First-principles data

Q: What does r2SCAN+U give for MgCo$_3$MnO$_8$ [C2, #5] (at 300 K)?
A: The median phonon group velocity (heat-carrying modes, κ$_{max}$ direction) is 4.3 km/s and the median relaxation time of heat-carrying phonons along the highest-κ direction is 8.8 ps.

Task: estimate the r2SCAN+rVV10 result for CrSbSe$_3$ [Pnma, #62] (at 300 K).
Answer: median phonon group velocity (heat-carrying modes, κ$_{max}$ direction) 1.4 km/s and median relaxation time of heat-carrying phonons along the highest-κ direction 9.3 ps